## (100)-oriented Co2YGe2 surface [I4/mmm], 7.8 Å thin film
DFT (PBEsol) results
density of states within about 0.2 eV of the Fermi level: 0.853 states/eV per atom

## (110)-oriented Cu4Pd5 surface [I4/mmm], 11.4 Å thin film
HSE06 hybrid DFT results
remark: doubtful: it includes the strain energy of another functional's geometry
surface energy: 1.43 J/m²

## SnAg4Au, thin film exposing the (010) face, thickness ≈ 9 Å, indices referred to the ordered cell
DFT-LDA results
work function: 4.68 eV

## WCaSr2N4 [Pmn21], neutral Ca_{W}, supercell of 32 atoms
DFT (PBEsol) results
remark: doubtful: two programs disagree under PBEsol
largest spin moment on one atom: 0.891 μB

## (100)-oriented SnAg2S2Te surface [Cmc21], 18.4 Å thin film
r2SCAN meta-GGA results
ionization energy: 5.38 eV

## In2Au [Fm-3m], Ge_{Au}, substitution level 1/8
r2SCAN+D3(BJ)-ATM results
remark: doubtful
substitution energy: 1.33 eV

## ZrTaS4 [P2/m], neutral V_{Zr}, supercell of 24 atoms
rVV10 results
density of states within about 0.4 eV of the Fermi level: 0.138 states/eV per atom

## (10-10)-oriented AlCu2Ca surface [P63/mmc], 3.6 Å thin film
N12 results
remark: doubtful: it includes the strain energy of another functional's geometry
surface energy: 1.44 J/m²

## Zn6Ir3Mg2 [C2/m]
r2SCAN+SOC results
formation energy: -0.26 eV per atom

## Ir3LuB2 [P6/mmm], neutral V_{Lu}, 36-atom supercell, elemental reference states
r2SCAN+SOC results
remark: doubtful: it includes the strain energy of another functional's geometry
formation energy: 3.91 eV

## CuIn5 [I4/mcm], (100) surface, 3.5 Å film
r2SCAN+SOC results
remark: doubtful
density of states within about 0.2 eV of the Fermi level: 0.379 states/eV per atom

## (10-10)-oriented Mn4TiZr surface [P-3m1], 4.1 Å thin film
r2SCAN meta-GGA results
remark: doubtful
magnetic moment: 1.59 μB per atom

## W2Zr13Hf3P18 [P1], middle pair
r2SCAN meta-GGA results
density of states within about 0.4 eV of the Fermi level: 0.450 states/eV per atom

## RhCo5Ni2 [Pmmn], (100) surface, 8.1 Å film
DFT (PBEsol) results
surface energy: 2.46 J/m²

## Al4CuPtCaSr [Pm]
DFT (PBEsol) results
volume: 20.2 Å³ per atom

## In3AlGaP5 [C2221]
HSE06 hybrid DFT results
density: 4.225 g/cm³
mean distance to the nearest neighbour: 2.463 Å
lattice constant a: 5.709 Å
lattice constant b: 28.74 Å
lattice constant c: 5.711 Å
mean distance from Ga to its 4 nearest neighbours: 2.405 Å

## GaTi3C [R-3m], Ge_{Ga}, substitution level 1/7
r2SCAN+SOC results
remark: doubtful: it includes the strain energy of another functional's geometry
substitution energy: 0.15 eV

## Sn2CuNi [Pmma]
rev-vdW-DF2 results
density of states within about 0.4 eV of the Fermi level: 0.483 states/eV per atom

## Au4LaCa3 [Im-3m], neutral V_{Au}, 32-atom supercell, elemental reference states
WC results
remark: doubtful: it includes the strain energy of another functional's geometry
formation energy: 1.73 eV

## GaRu4Nb3 [R-3m], neutral Nb_{Ga}, supercell of 32 atoms
HSE06 hybrid DFT results
density of states within about 0.4 eV of the Fermi level: 0.563 states/eV per atom

## PuRh3 [Pm-3m], Sn substituting for Rh, 1 in 24
DFT-LDA results
remark: doubtful: the cells may be in different spin or electronic states, so their differences needn't come from the stated change
substitution energy: -7.12 eV

## (010)-oriented RuSbAs surface [P21/c], 12.8 Å thin film
HSE06 hybrid DFT results
remark: doubtful: it includes the strain energy of another functional's geometry
surface energy: 1.34 J/m²

## BiCuSeTe [R-3m], isolated sheet, 2L
rev-vdW-DF2 results
ionization energy: 5.17 eV

## NiSc2Mg [P4/mmm], Pb_{Mg}, substitution level 1/8
SevenNet-0 (machine-learned potential) results
substitution energy: -0.99 eV

## (10-10)-oriented Fe3RuY2 surface [P63/mmc], 8.7 Å thin film
PBEsol+DMFT results
largest lasting moment of a d shell in the paramagnet: 2.029 μB
largest instantaneous moment of a d shell: 2.439 μB

## NbNi3 [R-3m], (0001) surface, 6.4 Å film
DFT (PBEsol) results
calculated band gap: 0.00 eV

## Al2In5PAs6 [Imm2], neutral H_{i}, 28-atom supercell, elemental reference states
DFT-LDA results
remark: doubtful: it includes the strain energy of another functional's geometry
formation energy: 1.35 eV

## Fe2MgBa3O9 [P-3m1], neutral V_{O} (next to 2 Fe), 30-atom supercell, elemental reference states
HSE06 hybrid DFT results
remark: doubtful: it includes the strain energy of another functional's geometry
formation energy: -0.95 eV

## BaMnPtO6 [P312], (11-20) surface, 10.2 Å film
HISS results
magnetic moment: 0.11 μB per atom

## MnSbS2Cl [Pnma], (010) surface, 3.8 Å film
sX-LDA results
remark: not the ground state
largest spin moment on one atom: 4.696 μB

## gallium(II) sulfide [R-3m], vanadium-on-S substitution, with 25% vanadium
r2SCAN+D3(BJ) results
remark: doubtful: the moment doesn't fit the electron count, so bands are partly filled on this k-mesh
net spin moment of the cell: 1.796 μB
largest spin moment on one atom: 1.702 μB

## 2H-niobium disulphide
r2SCAN+rVV10 results
lattice constant a: 3.339 Å
lattice constant c: 12.03 Å
experimental value: a = 3.31, c = 11.89 Å (hexagonal, two-layer)